compound; space group; system; method; remark; result
AlMg2AgTe4; I-42m, no. 121; vanadium substitutional on magnesium; r2SCAN+rVV10 with HSE06 band edges; further charges may be stable; "(+1/0) thermodynamic transition level above the valence band edge 1.00 eV; (+1/0) thermodynamic transition level below the conduction band edge 1.68 eV; (0/−1) thermodynamic transition level above the valence band edge 2.51 eV; (0/−1) thermodynamic transition level below the conduction band edge 0.16 eV"
tungstic oxide; Pbcm, no. 57; neutral oxygen-site vacancy, 4d position, fractional coordinates 0.5, 0.74, 0.25, O-rich chemical potential; DFT (r2SCAN); -; E_form 3.59 eV
defect chalcopyrite ZnGa2S4; I-4; Zn on Ga's site, site 2b at 0 0 0.5, in the growth that favours it most; r2SCAN with HSE06 band edges; further charges may be stable; "defect formation energy of the +1 charge state for EF at the valence band edge 1.41 eV; defect formation energy of the 0 charge state for EF at the valence band edge 1.30 eV; defect formation energy of the -1 charge state for EF at the valence band edge 2.04 eV"
WNbBa2N5(100) surface; Cmc21, no. 36; outermost layer WNbBa2N5, subsurface WNbBa2N5, from the bulk band edges; DFT (r2SCAN); -; ionization energy 4.16 eV
β-trisilicon tetranitride; P63/m, no. 176; aluminum substitutional on silicon; hybrid DFT (HSE06); further charges may be stable; "zero-phonon transition energy for electron capture by the q = 0 defect 5.12 eV; dFC (electron capture, initial charge state 0) 0.84 eV; average phonon energy for electron capture in charge state 0 89 meV; Huang–Rhys factor S (lower bound, electron capture, q = 0) 9.5; classical barrier for electron capture by multiphonon emission at a center of charge 0 5.46 eV; peak photon energy emitted if electron capture by the 0 charge state is radiative 4.28 eV"
cubic caesium germanium bromide; Pm-3m, no. 221; germanium-site vacancy, reservoirs: phases into which the host would decompose; r2SCAN+rVV10 with HSE06 band edges; "By its imaginary polar vibration the perfect crystal would distort at 0 K, and these numbers are for the undistorted form; Its formation energy is below zero at every Fermi level, so either the crystal takes up this defect in bulk, or a competing phase that would limit it isn't listed"; "defect formation energy of the 0 charge state for EF at the valence band edge -0.78 eV; defect formation energy of the -1 charge state for EF at the valence band edge -0.78 eV; defect formation energy of the -2 charge state for EF at the valence band edge -0.78 eV"
BiGdO4(10-1) surface; P21/c, no. 14; outermost layer a half layer of O, subsurface 2 O, a half layer of O and Bi, from the bulk band edges; hybrid DFT (HSE06); -; electron affinity 5.67 eV
SixW1−xC (x = 0.933); F-43m, no. 216; random solid solution; hybrid DFT (HSE06); -; theoretical E_gap 0.79 eV
Nb2Cs5S4Cl9; Immm, no. 71; chlorine-site vacancy, 8l Wyckoff site, x = 0, y = 0.25, z = 0.13; r2SCAN+rVV10 with HSE06 band edges; -; "(+1/0) thermodynamic transition level above the valence band edge 0.99 eV; (+1/0) thermodynamic transition level below the conduction band edge 1.69 eV; (0/−1) thermodynamic transition level above the valence band edge 1.40 eV; (0/−1) thermodynamic transition level below the conduction band edge 1.28 eV"
NbxTa1−xAs (x = 0.75); I41md, no. 109; random solid solution; DFT (r2SCAN); -; heat of formation -0.75 eV/atom
alpha-aluminium oxide; R-3c, no. 167; carbon–carbon complex (C(O)–C(Al)); hybrid DFT (HSE06); a level of C_Al–C_O may be missing; "complex binding energy (positive if bound) for C(Al) (q = +1) + C(O) (q = +2) -> (C(Al)–C(O)) (q = +3) 3.98 eV; complex binding energy (positive if bound) for C(Al) (q = +1) + C(O) (q = -1) -> (C(Al)–C(O)) (q = 0) 4.16 eV; complex binding energy (positive if bound) for C(Al) (q = 0) + C(O) (q = -1) -> (C(Al)–C(O)) (q = -1) 5.39 eV; complex binding energy (positive if bound) for C(Al) (q = -1) + C(O) (q = -2) -> (C(Al)–C(O)) (q = -3) 4.34 eV"
Ag2Ga2Te3Se; C2; (11-1) surface, ending in Te over AgGa, from the bulk band edges; r2SCAN+rVV10; -; electron affinity 4.50 eV